We ran r²SCAN on LiCo₂Ge (Fm3̄m, cubic) and found that its density is 7.71 g/cm³, its energy above competing phases is 95 meV/atom, its cohesive energy is 3.80 eV/atom and its states at Fermi level is 0.37 per eV per atom.
When LuO(OH) (lutetium oxide hydroxide) (Pnma, orthorhombic) is calculated with r2SCANh, the calculated least direct gap is 5.33 eV and the density is 8.38 g/cm³.
We ran r2SCAN+rVV10 on Ca₂HgF₆ (R3̄m, rhombohedral) and found that its density is 5.12 g/cm³, its energy above competing phases is 89 meV/atom and its cohesive energy is 4.49 eV/atom.
We ran GGA-PBE on CsZnAlF₆ (Imma, orthorhombic) and found that its net magnetic moment is 0.00 μB per atom.
When NaBC (P6₃/mmc, hexagonal) is calculated with r²SCAN, the density is 2.68 g/cm³, the energy above competing phases is 24 meV/atom and the cohesive energy is 5.08 eV/atom.
When Na2TlBSe4 (I-4) is calculated with r²SCAN, the formation energy is -0.65 eV per atom.
We ran r²SCAN on SrMg₂CrN₄ (I4̄2m, tetragonal) and found that its density is 3.92 g/cm³, its energy above competing phases is 69 meV/atom and its cohesive energy is 4.36 eV/atom.
When KLi(OCN)₂ (C2/m, monoclinic) is calculated with r²SCAN, the net magnetic moment is 0.00 μB per atom.